second transition state in the aqueous cleavage of the Sn-O bond of Sn(OH)3-OSn(OH)3 (a cluster model of SnO2) by acetic acid, 3 further explicit waters, etchant at 1 mol/L, a path on which the metal first binds the new group; at this point: Sn-O breaks and H transfer / ωB97M-V/SMD//B3LYP-D4 / Sn-O Wiberg bond order (bond to the leaving group): 0.06 / IAO partial charge of the central Sn: 1.96 e / IAO partial charge of the leaving oxygen atom: -0.71 e